First-principles data

[r²SCAN+rVV10] Pb2SnF6 (P-1): density = 7.39 g/cm³, cohesive energy per atom = 4.17 eV atom⁻¹
[r²SCAN] RbLiHg2Sb2 (P-3m1): density = 6.71 g/cm³, ΔE vs. competing phases = 32 meV/atom, cohesive energy per atom = 1.76 eV atom⁻¹, electronic density of states at the Fermi level N(EF) = 0.06 per eV per atom
[r²SCAN] eta-carbide Mo3Mn3C: density = 8.52 g/cm³, ΔE vs. competing phases = 11 meV/atom, cohesive energy per atom = 4.93 eV atom⁻¹, electronic density of states at the Fermi level N(EF) = 0.52 per eV per atom
[r²SCAN] CsLiF2 (C2/c): density = 4.17 g/cm³, ΔE vs. competing phases = -5 meV/atom, cohesive energy per atom = 4.02 eV atom⁻¹
[r²SCAN] Ba2PCl (R-3m): density = 3.98 g/cm³, ΔE vs. competing phases = -53 meV/atom, cohesive energy per atom = 4.16 eV atom⁻¹ [measured: density = 4.01 g/cm³ (anti-α-NaFeO2 type)]
[r²SCAN] BaGa2PH2 (C2/m): density = 4.53 g/cm³, cohesive energy per atom = 3.14 eV atom⁻¹, electronic density of states at the Fermi level N(EF) = 0.107 per eV per atom
[r²SCAN+rVV10] NaCaP (F-43m): density = 2.04 g/cm³, ΔE vs. competing phases = -42 meV/atom, cohesive energy per atom = 3.29 eV atom⁻¹
[r²SCAN+rVV10] Li10AuN3 (P-6m2): density = 2.92 g/cm³, ΔE vs. competing phases = 17 meV/atom, cohesive energy per atom = 2.91 eV atom⁻¹